DFT results

With r2SCAN, we obtain for CsHgF (P4/nmm, No. 129) a ρ of 6.61 g/cm³, an energy above the lowest-energy combination of other phases of 72 meV/atom and an atomisation energy per atom of 2.51 eV atom⁻¹.

With r2SCAN, we obtain for KLaPdO₄ (P4/nmm, No. 129) a ρ of 5.66 g/cm³, an atomisation energy per atom of 4.78 eV atom⁻¹ and a density of states at the Fermi energy of 0.14 per eV per atom.

Calculations on AgMo₂O₆ (Pmmn, No. 59) with r2SCAN yield a ρ of 5.16 g/cm³, an energy above the lowest-energy combination of other phases of 80 meV/atom, an atomisation energy per atom of 5.22 eV atom⁻¹ and a density of states at the Fermi energy of 0.09 per eV per atom.

With r2SCAN, we obtain for V₃Ni₅Pt₄ (I4/mmm, No. 139) a ρ of 13.41 g/cm³, an energy above the lowest-energy combination of other phases of 9 meV/atom, an atomisation energy per atom of 5.37 eV atom⁻¹ and a density of states at the Fermi energy of 0.66 per eV per atom.